Computed values

At the r2SCAN level, Y5ZrRh6 [Immm] shows a distance between the nearest zirconium and rhodium atoms of 2.82 Å and a distance between the nearest yttrium and rhodium atoms of 2.89 Å.
According to r2SCAN, TaNi2Ir intermetallic [Amm2] has a distance between the nearest nickel and iridium atoms of 2.57 Å, a Ni–Ni nearest-neighbor distance of 2.58 Å, a distance between the nearest tantalum and nickel atoms of 2.59 Å and a distance between the nearest tantalum and iridium atoms of 2.62 Å.
At the r2SCAN level, YSc5Ni4 intermetallic [P4/mmm] shows a distance between the nearest scandium and nickel atoms of 2.71 Å and an Y–Y nearest-neighbor distance of 3.18 Å.
At the r2SCAN level, yttrium rhodium phosphide (Y3Rh4P4) [Immm] shows a distance between the nearest rhodium and phosphorus atoms of 2.41 Å and a distance between the nearest yttrium and phosphorus atoms of 2.83 Å.
At the r2SCAN level, hafnium zirconium palladium phosphide (Hf2ZrPd4P4) [Pm] shows a distance between the nearest palladium and phosphorus atoms of 2.38 Å, a distance between the nearest hafnium and phosphorus atoms of 2.56 Å and a distance between the nearest zirconium and phosphorus atoms of 2.67 Å.
At the r2SCAN+rVV10 level, C12H16N6Zn [Fddd] shows a distance between the nearest nitrogen and hydrogen atoms of 1.02 Å, a distance between the nearest carbon and hydrogen atoms of 1.09 Å, a distance between the nearest carbon and nitrogen atoms of 1.17 Å, a C–C nearest-neighbor distance of 1.40 Å and a distance between the nearest zinc and nitrogen atoms of 1.97 Å.
At the r2SCAN level, CaBeTeO5 [C2/c] shows a distance between the nearest beryllium and oxygen atoms of 1.66 Å, a distance between the nearest tellurium and oxygen atoms of 1.91 Å and a distance between the nearest calcium and oxygen atoms of 2.26 Å.
At the r2SCAN level, Mg3In4 [I4/mmm] shows a distance between the nearest magnesium and indium atoms of 3.00 Å.
At the r2SCAN level, NbFe2Ir intermetallic [P4/mmm] shows a distance between the nearest iron and iridium atoms of 2.66 Å and a distance between the nearest niobium and iron atoms of 2.66 Å.
According to r2SCAN, NpRh3Zn2 intermetallic [P-3m1] has a distance between the nearest rhodium and zinc atoms of 2.55 Å and a distance between the nearest neptunium and rhodium atoms of 2.72 Å.
According to r2SCAN+rVV10, elpasolite Cs2NaGdBr6 has a distance between the nearest gadolinium and bromine atoms of 2.79 Å, a distance between the nearest sodium and bromine atoms of 2.84 Å and a distance between the nearest cesium and bromine atoms of 3.98 Å.
At the r2SCAN level, MgZrMo [P4/nmm] shows a Mo–Mo nearest-neighbor distance of 2.67 Å, a distance between the nearest zirconium and molybdenum atoms of 2.92 Å and a Mg–Mg nearest-neighbor distance of 3.11 Å.